Calculated properties

HfF4(100) with one added HfF4 unit, ligand transfer F* + Si(CH3)4 → CH3* + SiF(CH3)3, which hands CH3 to the added Hf atom (originally bonded to 6 F), 1.52 nm² cell by r²SCAN+rVV10 (remark: not checked against measurements) => pre-reaction adsorption energy, negative for a bound state -0.46 eV, energy of the separated products relative to the separated reactants 0.73 eV, reaction energy from the separated reactants to the adsorbed products, before desorption -0.29 eV, energy to desorb the gaseous product 1.02 eV
rearranged form of fluorinated rutile TiO2(110), with terminal F and bridging F, after replacing 1.7 O per nm² by 2 F each, 1.15 nm² cell by r²SCAN+rVV10 (remark: a rebuilt layer, which a real surface needn't reach; sensitive to the slab's thickness) => no. of broken back bonds (whole cell) 1
aqueous cleavage of the Si-B bond of Si(OH)3-BH3⁻ (a cluster model of boron-doped silicon) by OH⁻, 3 further explicit waters, etchant at 1 mol/L, an alternative to the lowest path found, dissociative path by r²SCAN-D4/SMD//B3LYP-D4 (remark: this method missed its lab check; continuum solvation is poor at so high a charge) => Δ‡G at 25 °C (greatest increase from the reactants or any preceding local minimum) 131.8 kJ/mol
Ge-O bond breaking by HF(aq) in a cluster model of germanium (GeH<sub>2</sub>(GeH<sub>3</sub>)-OH), 3 further explicit waters, etchant at 1 mol/L, associative path by r²SCAN-D4/SMD//B3LYP-D4 (remark: this method missed its lab check; the change with temperature is unreliable) => log10(k<sub>Eyring</sub>/s⁻¹) per bond at 80 °C with 1 mol/L etchant 3.4
Si-F bond cleavage in Si(SiH<sub>3</sub>)<sub>3</sub>-F (cluster model of halogen-etched Si) by aqueous OH⁻, 2 further explicit waters, etchant at 1 mol/L, associative path by LC-ωPBE-D3(BJ)/SMD//B3LYP-D4 (remark: this method missed its lab check; rough, as its top isn't a saddle) => Δ‡G at 25 °C (greatest increase from the reactants or any preceding local minimum) 35.9 kJ/mol, log10(k<sub>Eyring</sub>/s⁻¹) per bond at 25 °C with 1 mol/L etchant 6.5
Cu (copper) (#225), beryllium substitutional (Be<sub>Cu</sub>) by r2SCAN (remark: the same calculation in PBEsol missed its lab check) => relaxation volume -2.8 Å³, slope of the defect formation energy versus biaxial strain in the (111) plane (tensile positive) 36 meV/%, formation energy change per unit tensile strain under [100] uniaxial stress 5 meV/%
Ag<sub>2</sub>GeLi (#225) by LAK (remark: not checked against measurements) => ρ₀λ product (constant mean free path approximation) 11.6 ×10⁻¹⁶ Ω m²
gaseous CoS2, name: cobalt disulfide by binary-encounter-Bethe (BEB) theory on Hartree-Fock orbitals with an ωB97M-V threshold (remark: not checked against measurements; Hartree-Fock's electronic state may differ from DFT's; a ground state's spin is unsure) => total electron-impact ionization cross section at the peak 10.3 Å², peak position of the electron-impact ionization cross section 63 eV
rhombohedral aluminum trifluoride, nitrogen-on-fluorine substitution (N<sub>F</sub>) by DD-RSH-CAM (remark: this charge state isn't settled) => nearest-neighbour distance d<sub>NN</sub> of N (neighbour: Al), charge 0 1.88 Å, distance of the N atom from the lattice site, charge 0 0.02 Å, nearest-neighbour distance d<sub>NN</sub> of N (neighbour: Al), charge -1 1.78 Å, distance of the N atom from the lattice site, charge -1 0.28 Å, nearest-neighbour distance d<sub>NN</sub> of N (neighbour: Al), charge -2 1.69 Å, distance of the N atom from the lattice site, charge -2 0.43 Å
polar orthorhombic (Pca21) HfO<sub>2</sub> with Lu on 3.12% of the cation sites and Ta on 3.12% of the cation sites, stress-free, one quasi-random Hf30LuTaO64 cell, single domain, axis 1 the long one and 3 along the polarization as counted from fluorite by r²SCAN+rVV10 (remark: not checked against measurements) => 33 component of the piezoelectric strain tensor d -2.1 pm/V, 31 component of the piezoelectric strain tensor d -2.7 pm/V, 32 component of the piezoelectric strain tensor d -1.8 pm/V, 15 component of the piezoelectric strain tensor d -2.4 pm/V, 24 component of the piezoelectric strain tensor d 6.6 pm/V, substrate-clamped piezoelectric response d33,f along c -3.47 pm/V
IrSi (Pnma), free-standing 0.44 nm diameter [100] nanowire, 6 atoms per repeat, as Ir3Si3, 300 K, current along the wire by r2SCAN (remark: not checked against measurements; partly reconstructed from the ideal cut; magnetic here, unlike the bulk, perhaps spuriously; gapped, so only thermal carriers conduct and the value is very unsure) => Sharvin conductance 0.0015 G₀, ballistic conductance normalised to cross-sectional area 0.0008 ×10¹⁵ S/m², (G<sub>bal</sub>/A)/(G<sub>bal</sub>/A)_bulk 0.0041, conductivity normalised by its bulk value at the same constant τ 0.0028
dimer-reconstructed Si(100)-(2×1) surface with each dimer atom capped by one H, etch step (*Si)2(*SiH)SiH + HF(g) + H2O(g) → (*Si)2SiHF + *SiH2 + H2O(g) (HF breaking the Si-Si dimer bond, with H2O as the proton's relay), 1.18 nm² cell by r²SCAN+rVV10 (remark: this method missed its lab check on barriers) => E<sub>a</sub> from the adsorbed state 1.26 eV, E<sub>TS</sub> relative to the separated reactants 0.54 eV, reverse reaction barrier with the products still adsorbed 2.04 eV
diamond (carbon), migration of the bromine interstitial, path: the lowest for long-range travel, charge +1 by r2SCAN (remark: this method missed its lab check) => migration barrier at a hydrostatic volumetric strain of -1.5% 5.969 eV, migration barrier at a hydrostatic volumetric strain of +1.5% 5.951 eV, migration energy at -2% biaxial strain in the (001) plane for the most favorable orientation 6.129 eV, migration energy at +2% biaxial strain in the (001) plane for the most favorable orientation 6.140 eV, diffusion barrier for the most favourable orientation under uniaxial [110] loading, strain -1% 5.897 eV, diffusion barrier for the most favourable orientation under uniaxial [110] loading, strain +1% 5.999 eV
CH<sub>3</sub>NHCH adsorbate on CoSi<sub>2</sub>(111), Si-terminated by optB88-vdW//rev-vdW-DF2 (remark: the same calculation in rev-vdW-DF2 missed its lab check) => E<sub>form</sub> (ref. CH<sub>4</sub>(g), NH<sub>3</sub>(g), H<sub>2</sub>(g)) 1.87 eV
Zr (zirconium) (#194), vacancy-mediated cobalt diffusion, on Zr's site, paired with a vacancy of Zr by PBEsol on r²SCAN geometries (remark: not checked against measurements; a lower path may be missing) => barrier to long-range 3D migration 0.78 eV, highest saddle-point energy for solute jumps, relative to the most stable solute–vacancy pair 0.78 eV
amorphous InGaZnO4 of low density (4.75 g/cm³), In atom (with a share of the trapped electrons; neighbours O at 2.28 and 2.30 Å; nearest metal Zn at 3.39 Å; 3.65 Å from the defect) at an O vacancy holding one H (charge -1; as H on metal; the missing O was bonded to 2 In and 1 Ga; nearest metals Ga at 1.6 Å, In at 2.3 Å, Ga at 3.3 Å, In at 3.6 Å and In at 3.7 Å) by LAK on r²SCAN geometries (remark: such values missed their lab check, which had only other elements; a learned potential made the glass; metals trap two of the electrons, and in HSE06 such forms are almost never as stable as charge +1) => ¹¹⁵In NQCC (C_Q) 286 MHz, quadrupole asymmetry parameter η 0.13